ordered Mg0.5Hg0.5S0.75Se0.25 in R3m by PBEsol => calculated bandgap 0.22 eV
RbMgSbI6 in P312, at 6 GPa by r2SCAN => wavenumber of the lowest-lying optical phonon at the Brillouin zone centre (negative if imaginary) -34.52 1/cm, ε_∞ (isotropic average) 5.199, mean long-wavelength refractive index 2.280, signed birefringence (n_ε − n_ω) -0.114